DFT results

Calculations on the zirconium aluminum gallium oxide Zr₁₂AlGaO₂ (space group R-3) with LDA yield a density of states within about 0.4 eV of the Fermi level of 0.934 states/eV per atom. With r2SCAN, we obtain for a neutral vacancy on the selenium sublattice (site 3 of 5) in Sn₃GeS₃Se₅ (space group P3m1) (48-atom host supercell) (remark: doubtful) a net spin moment of the cell of 0.125 μB and a largest spin moment on one atom of 0.020 μB. Calculations on O substituting for N (site 3 of 4) in Hf2CN (space group Pmm2) (1 in 8) with PBEsol yield a substitution energy of -1.3 eV. With r2SCAN+D3(BJ), we obtain for a sheet of HfPt₂S₃Se₃ (space group Cm) (3 monolayers) (remark: doubtful) an electron affinity of 5.3 eV. Calculations on a sheet of HfMo2O8 (space group P-3m1) (1 layer) with r2SCAN+rVV10 yield a calculated band gap of 3.9 eV. With PBEsol, we obtain for a neutral P vacancy in YCo2P2 (space group P-3m1) (30-atom cell, from the pure elements) a defect formation energy of 4.5 eV. Calculations on the (100) surface of VNi3 (space group Pmmn) (6.1 Å film) with HSE12s yield a density of states within about 0.2 eV of the Fermi level of 0.337 states/eV per atom. With r2SCAN, we obtain for cobalt replacing iridium in NbIr₃ intermetallic (space group Pm-3m) (Co doping level: 16.7%) a lattice constant a of 3.863 Å, a mean distance from the doped site to its 12 nearest neighbours of 2.731 Å and a change in volume per atom of -2.793 %. Calculations on the (0 1 0) face of indium aluminum selenide InAlSe₂ (space group P-1) (d_slab = 20.2 Å) with TM yield a calculated smallest direct gap of 1.267 eV. Calculations on a neutral vacancy on the silicon sublattice in magnesium nickel silicide MgNiSi (space group I4/mmm) (30-atom host supercell) with HISS yield a density of states within about 0.4 eV of the Fermi level of 0.286 states/eV per atom. With HSE06, we obtain for germanium replacing bismuth (site 2 of 2) in strontium bismuth zirconium oxide SrBi₂ZrO₆ (space group R3) (sublattice concentration 1/8) a calculated widest gap near the Fermi level of 2.127 eV, a calculated gap between filled and empty levels of 2.127 eV, a net spin moment of the cell of 1 μB and a largest spin moment on one atom of 0.136 μB. With MS0, we obtain for a neutral P-on-Sb antisite in Al6P2As3Sb (space group P3m1) (48-atom cell, from the pure elements) (remark: doubtful: it includes the strain energy of another functional's geometry) a defect formation energy of -1.5 eV.